Simulation summary

1. (100)-oriented freestanding β-Ga$_{2}$O$_{3}$ (C2/m) film 6 cation layers thick, hkl referred to a 12.2×3.0×5.8 Å cell, p(2×1) surface cell, clean surfaces, 2 Zn substituting Ga and 1 O vacancy per 35 Å², dopants in cation layer 2: r²SCAN+rVV10 (remark: not checked against measurements) mean effective coordination number (ECoN) of Zn 3.9, average Zn bond length 1.948 angstrom, average Bader charge of Zn 1.31 e, minimum Zn–Zn separation 2.98 angstrom, shortest Zn–V_O distance 2.04 angstrom, average change in bond vectors far from the dopants 0.00 angstrom